First-principles data

Formula & Symmetry & System & Theory & Remark & Result \\
\hline
AlN & P63mc, no. 186 & ordered alloy with O substituting for 1 of 8 N atoms, wurtzite structure, neutral Al8N7O cell (P1 symmetry), tensile loading along [0001] with all other stress components relaxed to zero & HSE06 on r2SCAN geometries & not checked against measurements; the cell distorts with no load, and only one orientation of that was followed; a metastable form, as the cell has a lower one with no load; earlier instabilities weren't tested & ideal tensile strength (estimated at r2SCAN's peak strain) 36.3 GPa \\
aminated monoclinic HfO2(001) (bridging NH2: 3.8 nm⁻², bridging OH: 3.8 nm⁻²) & - & C atom (in C4F5; bonded to 2 C and F) of reacted hexafluorobutadiene (split into C4F5 (on O) and F (on Hf)), areal coverage of 0.95 per square nanometer & r2SCAN on r2SCAN+rVV10 geometries & the surface is metastable, as it has a lower form; other products may be lower & Bader charge of C (ground state) 0.85 e; Bader charge of C (with the core hole, counting its charge) -0.54 e; adsorbate's gain of Bader electrons with the core hole (which overstates the charge transfer) 0.15 \\
amorphous In-Ga-O with In:Ga = 3:1 & - & In atom (neighbours O at 2.11, 2.14, 2.15, 2.20, 2.24 and 2.30 Å; nearest metal Ga at 2.96 Å; 3.69 Å from the defect) at interstitial H (charge +1; as a hydroxyl; nearest metals In at 2.7 Å, In at 2.7 Å, In at 2.8 Å, In at 2.9 Å and In at 3.0 Å) & HSE06 ΔSCF on r2SCAN geometries & not checked against measurements; a learned potential made the glass; includes a lasting rearrangement of the glass; without the cell's charged background, about 0.2 eV higher per unit of positive charge & core-level In 3d binding-energy shift (relative to its element's mean in the defect-free film) -0.22 eV \\
wurtzite Al0.67Sc0.33N(0001) film sandwiched between two W(110) electrodes under short-circuit boundary conditions & - & 8 cation planes thick, ordered alloy with zigzag chains of the rarer cation, bcc W strained to fit the film, abrupt single-domain model, with 2/3 N added for each outermost cation at its top interface, polarized away from the top interface & PBEsol with a finer k-mesh on r2SCAN+rVV10 geometries & not checked against measurements; an electrode reconstructed; includes any change in the interface's reconstruction & energy change from the stoichiometric interface (relative to N2 at 0 K, uncorrected) -0.66 eV per N added \\
insertion reaction MoOCl4 + SiHCl → MoO(SiHCl2)Cl3 in the gas phase & - & - & CCSD(T)//ωB97X-D3(BJ) & the same calculation in ωB97M-V missed its lab check on transition metals' reaction enthalpies & reaction enthalpy at 298 K -255.7 kJ/mol \\
otherwise H-covered Si(111) & - & band of the umbrella of GeH3 bonded to Si (2 modes per cell) at the reacting site after the step Ge2H6(g) → GeH3* + GeH3* (at two neighbouring top atoms (bare Si and bare Si)), 1.2 nm² cell & rev-vdW-DF2 & not checked against measurements; the product may have lower forms & infrared intensity (per cell, field normal to the surface) 130 km/mol \\
H interstitial in amorphous In-Ga-Sn-Zn-O with atomic ratio In:Ga:Sn:Zn = 2:1:1:2 & - & averaged over sites & HSE06 (relaxed in HSE06) & a learned potential made the glass; not checked against measurements; the RPA puts such levels lower in energy & transition level below conduction band (+1/-1, counting only the hydride at -1) -1.05 eV \\
amorphous-phase HfF4 & - & reaction Hf* + 4 F* + 3 Ga(NMe2)3(g) → Hf vacancy + HfF(NMe2)3(g) + 3 GaF(NMe2)2(g) at a top Hf atom (originally bonded to 6 F), A = 1.39 nm² per surface cell & HSE06-D3(BJ)//r2SCAN+rVV10 & r2SCAN+rVV10 missed its lab check on which materials etch; one site of one small amorphous model & overall reaction energy per atom removed 3.95 eV \\
Ge(100)-(2×1) with the dangling bond of every dimer atom saturated by one H & - & N atom (in C4H13N2Si; bonded to 2 C and Si; one of 2 alike) of the adsorbed product of the step Ge-H* + SiH(NMe2)3 → Ge-SiH(NMe2)2* + HNMe2, areal coverage of 0.78 per square nanometer & PBEsol ΔSCF on r2SCAN+rVV10 geometries & not checked against measurements; the product may have lower forms & core-level N 1s binding-energy shift (relative to N bonded to 2 C and Si in gaseous SiH(NMe2)3) -0.92 eV \\
free-standing (011) slab of polar orthorhombic (Pca21) Hf0.5Zr0.5O2 with 8 cation layers & - & [001] polar axis, layer-by-layer Hf/Zr ordering, peroxide-type O adsorption on both faces (3 added O per face per 37 Å²) & r2SCAN+rVV10 & not checked against measurements; the k-mesh can miss a band edge & ionisation energy (polarization's positive face) 6.64 eV; ionisation energy (polarization's negative face) 7.81 eV; electron affinity (polarization's positive face) 3.75 eV; electron affinity (polarization's negative face) 4.91 eV; theoretical band gap (counting any surface states) 2.90 eV \\
amorphous indium gallium zinc oxide with an atomic ratio of In:Ga:Zn = 2:1:2 & - & Zn atom (neighbours O at 1.90, 1.97 and 1.99 Å; H at 1.84 Å; nearest metal In at 2.97 Å; 1.84 Å from the defect) at an O vacancy holding two H (charge +2; as one H on metal and a hydroxyl; the missing O was bonded to 3 In and 1 Zn; nearest metals Zn at 1.9 Å, In at 2.1 Å, In at 2.2 Å, Ga at 3.7 Å and In at 3.8 Å) & r²SCAN & not checked against measurements; a learned potential made the glass; without the cell's charged background, about 0.2 eV higher per unit of positive charge; with the core hole its sign may differ & initial-state Zn 1s binding-energy shift (relative to its element's mean in the defect-free film) 0.98 eV; initial-state Zn 1s binding-energy shift (relative to the same atom without the defect) 0.81 eV \\
gaseous SiH2(NsBu2) & - & name: (di-sec-butylamido)dihydridosilicon & G0W0@ωB97X-D3(BJ)//ωB97X-D3(BJ) & not checked against measurements & binding energy of occupied level 7 (counted from the highest, with levels of like energy grouped) 11.9 eV; binding energy of occupied level 8 (counted from the highest, with levels of like energy grouped) 12.1 eV; binding energy of occupied level 9 (counted from the highest, with levels of like energy grouped) 12.3 eV; binding energy of occupied level 10 (counted from the highest, with levels of like energy grouped) 12.3 eV; binding energy of occupied level 11 (counted from the highest, with levels of like energy grouped) 12.6 eV; binding energy of occupied level 12 (counted from the highest, with levels of like energy grouped) 12.9 eV \\
pristine NiAl(110) & - & ordered monolayer of the carboxylic acid C3H6O2 (R-COOH → RCOO* + ½ H2, R = ethyl), surface density 4.33 molecules per nm², 1 in each cell & r2SCAN+rVV10 on rev-vdW-DF2 geometries & not checked against measurements & reaction energy per molecule (from the uncoated surface and the gas, negative if favourable) -1.61 eV; work function of the uncoated surface 4.90 eV \\
elementary step CH3CH2CHC* + * → CH3CHCHC* + H* on Ir(100) & - & - & harmonic transition-state theory on r2SCAN+rVV10//rev-vdW-DF2 & the same calculation in rev-vdW-DF2 missed its lab check on barriers & log10 of the forward rate constant in s⁻¹ (200 °C) 7.5; log10 of the forward rate constant in s⁻¹ (300 °C) 8.3; log10 of the forward rate constant in s⁻¹ (400 °C) 9.0; log10 of the backward rate constant in s⁻¹ (300 °C, per site at unit coverages) 3.3 \\
α-cristobalite SiO2(101) surface with a single-silanol density of 4.9 nm⁻² & - & reaction O-W(NtBu)2(NMe2)* + O3 → O-W(NtBu)2(NMeCH2-OOOH)* (oxidant's insertion; following O-H* + W(NtBu)2(NMe2)2 → O-W(NtBu)2(NMe2)* + HNMe2; the grafted W is bonded to one O of the surface), lateral cell area of 1.63 nm² & r2SCAN+rVV10 & not checked against measurements; a higher saddle may lie on the way; a lower path may exist; an electron probably moves on adsorption; one determinant describes ozone poorly; the surface has already gained unpaired spins & activation barrier (from the adsorbed state) 0.84 eV; overall barrier (largest rise from any state to a later one) 0.84 eV \\
single gold adatom on copper (100) subjected to 1.5% in-plane biaxial compression & - & - & transition-state theory on r2SCAN+rVV10 & not checked against measurements & rate per path of hopping in the easiest direction (25 °C) 500 s⁻¹; rate per path of hopping in the easiest direction (100 °C) 42000 s⁻¹; rate per path of hopping in the easiest direction (250 °C) 6.7e+06 s⁻¹; rate per path of hopping in the easiest direction (400 °C) 1.1e+08 s⁻¹ \\